Computed values

| formula | space group | functional | plasma frequency [eV] | square root of the mean-square Fermi velocity [×10⁵ m/s] | figure of merit ρ0λ [×10⁻¹⁶ Ω m²] | smallest principal plasma frequency [eV] | largest principal plasma frequency [eV] | figure of merit ρλ along the optimal transport axis [×10⁻¹⁶ Ω m²] |
|---|---|---|---|---|---|---|---|---|
| Ca4AgGa3 | Pmm2 | r²SCAN | 3.60 | 4.61 | 19.5 | 1.59 | 4.85 | 12.3 |
| MgAg6Ga5 | #12 | r²SCAN | 7.05 | 10.1 | 10.6 | 6.28 | 7.67 | 8.87 |